Computed values

Task: estimate the DFT-r2SCAN result for the Ta4ZnGaC(331) surface (space group F-43m).
Answer: surface energy σ 2.62 J m-2

Q: What does DFT-r2SCAN give for the (101) surface of IrPtP4 (space group Pbca) (remark: may be polar)?
A: The surface energy σ is 1.88 J m-2.

Task: estimate the DFT-r2SCAN result for the Mg4Cu15Ag5CdZn15(11-20) surface (space group R-3m).
Answer: surface energy σ 1.09 J m-2

Q: What does DFT-r2SCAN give for the NbB12(210) surface (space group Fm-3m)?
A: The surface energy σ is 2.33 J m-2.

Task: estimate the DFT-r2SCAN result for the Mn7Ni4Al5(100) surface (space group P-43m).
Answer: surface energy σ 1.83 J m-2

Q: What does DFT-PBEsol give for the ReRuAl(203) surface (space group P4mm)?
A: The surface energy σ is 3.02 J m-2.

Q: What does DFT-r2SCAN give for the SbAs3O6(0001) surface (space group R3c)?
A: The surface energy σ is 0.07 J m-2.

Task: estimate the r2SCAN+rVV10 result for the (111) surface of α-HgI2 (space group P42/nmc).
Answer: surface energy σ 0.22 J m-2